According to CCSD(T)//ωB97X-D3(BJ), the gas-phase dissociative ionization e⁻ + PH(tBu) → PH⁺ + tBu + 2 e⁻ (remark: not checked against measurements) has a thermochemical threshold energy at 0 K of 12.73 eV.
At the r2SCAN ΔSCF on r2SCAN+rVV10 geometries level, a surface Zn atom (bonded to 4 O, and to O of the adsorbate; 1.1 Å below the adsorbate-free surface's top heavy atom) beside intact adsorbed MoO2Cl2 on hydroxylated wurtzite ZnO(0001) with a bridging OH density of 5.6 × 10¹⁴ cm⁻² (at a coverage of 0.92/nm²) (remark: its lab check passed, but had no case like this; the slab has an unscreened polarization field; partly dissociated, with a bond stretched by over 18%; the slab's own field lowers the top's lines by roughly 0.2 eV against the substrate's; its calibration, in a metal, may not carry over; a bond of the surface opens) shows a core-level Zn 2p3/2 binding energy (from the vacuum level of the adsorbate-free surface, calibrated to one measured line) of 1024.17 eV.
At the hybrid DFT (HSE06) level, N on O's site next to N on O's site in monoclinic HfO2 (P21/c) (charge -1, spin 1/2, on the O site with 4 Hf at a mean 2.20 Å and the O site with 4 Hf at a mean 2.20 Å, about Ci symmetry, nucleus: Hf with 5 O at 2.05 to 2.26 Å and 2 N at 2.11 to 2.25 Å, 2.11 Å from the atom with the most spin, mean of 2 alike) (remark: this charge is never the stable one) shows a net spin on the atom (in its Voronoi cell) of 0.001 electrons, a net s spin on the atom (in its PAW sphere) of -0.001 electrons, a net p spin on the atom (in its PAW sphere) of 0.001 electrons and a net d spin on the atom (in its PAW sphere) of 0.003 electrons.
According to HSE06-D3(BJ)//r2SCAN+rVV10, the reaction Sn* + 4 F* + Hhfac(g) → Sn vacancy + SnF3(hfac)(g) + HF(g) at a top Sn atom (originally bonded to 5 O and 1 F) on fluorinated (110) surface of rutile SnO₂ bearing 9.3 F atoms per nm² (1.29 nm² surface cell) (remark: r2SCAN+rVV10 missed its lab check on which materials etch; sensitive to the slab's thickness) has an overall reaction energy per atom removed of 5.57 eV.
According to r2SCAN+rVV10, one Cs atom on free-standing nanoporous graphene with a pore made by removing one carbon hexagon, its 6 rim atoms replaced by O (at the site where it adsorbs) (remark: the spin state depends on the k-mesh) has a Hirshfeld moment of Cs of 0.00 μB and a net spin moment of 0.65 μB.
According to r2SCAN with semicore states, an In atom (bonded to 5 O at 2.06 to 2.32 Å) in amorphous In₂O₃ (quenched, defect-free, sample ID 3) (remark: such values missed their lab check, which had only other elements; a learned potential made the glass) has a quadrupole coupling C_Q of ¹¹⁵In of -191 MHz.
At the transition-state theory on r2SCAN+rVV10 level, RuO4 adsorbed on a full inhibitor layer of ethanethiol (bound by EtSH → C2H5S* + ½ H2; 5.0 per nm²), less one molecule per cell, on bare TiN(100) surface (10 Pa gas pressure, 1.78 nm² cell) (remark: not checked against measurements; with estimated vibrations) shows a log10 of the equilibrium fractional coverage by the intact molecule, ignoring reactions (250 °C) of 0.0.
At the optB88-vdW//r2SCAN+rVV10 level, the reaction WCl5 → WCl4* + Cl* on pristine Co(0001) (0.84 nm² supercell) (remark: r2SCAN+rVV10 missed its lab check on barriers) shows a transition-state energy (relative to the separated reactants) of -3.59 eV.
According to RPBE//rev-vdW-DF2, SiF₃CH₃ on Si-terminated tetragonal MoSi₂(112) in the presence of preadsorbed fluorine (14.5 × 10¹⁴ atoms/cm²) (surface cell area 1.24 nm²) (remark: the same calculation in rev-vdW-DF2 missed its lab check on clean surfaces; the surface itself rearranges; the layer rearranges into a lower form than its reference; an adsorbed state may be short-lived; may include a further rebuilding of the surface) has an adsorption energy (negative if bound) of 0.12 eV and a change in adsorption energy from the clean surface (positive if weaker) of 0.01 eV.
At the transition-state theory on RPBE//r2SCAN+rVV10 level, the ligand transfer F* + GaCl3 → Cl* + GaFCl2, which hands Cl to a top Zr atom (originally bonded to 5 F and 3 O) on fluorinated monoclinic ZrO2(-111), with 18.0 F per nm² (1.33 nm² cell) (remark: r2SCAN+rVV10 missed its lab check on barriers; a higher saddle may lie on the way; a lower path may exist; other bonds change too; the barrier may be largely the molecule's release from another site; the products lie above the transition state; the starting site has a lower form; the surface is metastable, as it has a lower form) shows a log10 of the rate of crossing the barrier in s⁻¹ (from the gas at 1 Torr, per free site, 150 °C) of -14.5, a log10 of the rate of crossing the barrier in s⁻¹ (from the gas at 1 Torr, per free site, 250 °C) of -11.6 and a log10 of the rate of crossing the barrier in s⁻¹ (from the gas at 1 Torr, per free site, 350 °C) of -9.6.
At the DFT (r2SCAN) level, an N dangling bond (backed by three Ga) with O in place of the N near the interface of Si3N4 on the polar faces of GaN (1.0 Å deep in GaN, interface 2, N-face (000-1) GaN/Si₃N₄) (remark: one site in one model; shallow levels aren't counted) shows a stable charge across the gap of GaN of 0.00 e.
According to r2SCAN+rVV10, TiO₂:Ba,F (rutile, 1 Ba_Ti + 2 F_O in 16 f.u.) (most stable configuration found, fully relaxed cell, P1 symmetry) (remark: not checked against measurements; the rutile cell is partly reconstructed; the rutile cell can't hold a distortion that may lower it) has a mean bond length of Ti of 1.943 Å, a shortest bond of Ti of 1.780 Å, an effective coordination number of Ti of 5.4, a largest displacement of Ti from its ideal site of 0.28 Å, a mean bond length of Ba of 2.418 Å and a shortest bond of Ba of 2.347 Å.
At the G0W0 from r2SCAN + r2SCAN relaxation energies level, the point defect Cᵢ in alpha-Si₃N₄ (remark: a lower state may be missing; the host's gap may be too narrow; not converged with the cell's size; not checked against measurements) shows a transition level above valence band (+2/+1) of 1.77 eV, a transition level above valence band (+1/0) of 2.53 eV and a transition level above valence band (0/-2) of 3.50 eV.
At the B2GP-PLYP-D3(BJ)//ωB97X-D3(BJ) level, the gas-phase electron-impact dissociative ionization InF + e⁻ → F⁺ + In + 2e⁻ (remark: not checked against measurements) shows a thermochemical threshold energy at 0 K of 22.72 eV.
According to PBE0-D3(BJ), the gas-phase reaction AsH2(OtBu) → AsH2(OH) + Me2C=CH2 (remark: not checked against measurements) has a reaction enthalpy at 298 K of 67.5 kJ/mol and a reaction entropy at 298 K and 1 bar of 171 J/(mol K).
At the HSE06 on r2SCAN geometries level, Ga-site-doped GaAs (F-43m) with 8.1×10²⁰ Sn atoms per cm³ (3.7% of that sublattice) (periodically repeated neutral dopants, lattice constants fixed at the undoped r2SCAN values, no SOC) (remark: this method missed its lab check) shows a calculated change in the band gap (undoped host with as many electrons in jellium) of -0.040 eV.
At the ωB97M-V//ωB97X-D3(BJ) level, the gas-phase unimolecular decomposition of the MoF₃Cl₃ cation to MoF₂Cl₃ + F⁺ (remark: not checked against measurements) shows a dissociation energy at 0 K of 9.56 eV.
According to transition-state theory on r2SCAN+rVV10, the reaction Ge (second layer) + Si (top layer) → Ge (top layer) + Si (second layer) (direct exchange between the top two layers; the two bonded atoms swap places directly, with no adatom or vacancy to help) on clean Si(001)-2×1, strained by −3.0% in its plane (2.22 nm² cell) (remark: not checked against measurements; a bare dimer is flat rather than buckled in some state) has a log10 of the rate constant of crossing the barrier in s⁻¹ (400 °C) of 3.1, a log10 of the rate constant of crossing the barrier in s⁻¹ (600 °C) of 5.5, a log10 of the rate constant of crossing the barrier in s⁻¹ (800 °C) of 7.1 and a log10 of the rate constant of crossing the barrier in s⁻¹ (1000 °C) of 8.1.
At the RPBE level, the RuO₂(110)-supported Ir_6 cluster (bare support) (most stable configuration found, no reaction with the surface) (remark: the same calculation in r2SCAN+rVV10 missed its lab check; rests on an intact structure that is metastable against reacting with the surface; the slab's magnetism may be an artefact) shows a binding energy per atom against isolated adatoms (positive if bound) of 1.40 eV, an energy to detach one atom as an isolated adatom of 1.62 eV and an energy to split into adsorbed clusters of 4 and 2 atoms of 3.05 eV.
According to ωB97X-D3(BJ), gaseous RhCl(PF3)2 (name: chlorobis(trifluorophosphine)rhodium) has a Rh-Cl distance of 2.257 Å, a shortest Rh-P distance (center to ligand) of 2.080 Å, a longest Rh-P distance (center to ligand) of 2.143 Å, a smallest Cl-Rh-P angle of 92 degrees, a largest Cl-Rh-P angle of 175 degrees and a P-Rh-P angle of 92 degrees.
At the scalar-relativistic MP2 level, a free pair of neutral iron and hafnium atoms (lowest-lying state found, central collision (b = 0), energy in the centre-of-mass frame) (remark: not checked against measurements; lacks spin-orbit coupling, which matters here; less sure, as one determinant describes the pair poorly) shows a distance of closest approach (at 100 eV) of 1.023 Å.
At the a mean-field microkinetic model on r2SCAN+rVV10//rev-vdW-DF2 (worse than guessing on published processes) level, thermal ALD of TaSi₂ on Si-terminated TaSi₂(10-12) using TaF₅ and then SiH₃Cl (doses: 10 Pa for 2 s then 100 Pa for 10 s, with 5 s purges) (remark: this model missed its lab check; some by-products' volatility is assumed; saturation is unsure, as dense layers rebuild the surface; self-limited growth; the amount may depend on the film's assumed reach) shows a net Si growth per cycle (300 °C) of 27 atoms/nm², a net Ta growth per cycle (300 °C) of 14 atoms/nm², a net Si growth per cycle (400 °C) of 26 atoms/nm² and a net Ta growth per cycle (400 °C) of 13 atoms/nm².
According to ωB97X-D3(BJ), gaseous ZnCl(OPh)⁻ (doublet, anion of: chloro(phenoxo)zinc) has a Zn-Cl distance of 2.284 Å, a Zn-O distance of 1.935 Å and a Cl-Zn-O angle of 120 degrees.
At the B2GP-PLYP-D3(BJ)//ωB97X-D3(BJ) level, the gas-phase ion-pair formation e⁻ + GaMe2(OSiMe3) → GaMe(OSiMe3)⁺ + CH3⁻ + e⁻ (remark: not checked against measurements) shows a thermochemical threshold energy at 0 K of 9.43 eV.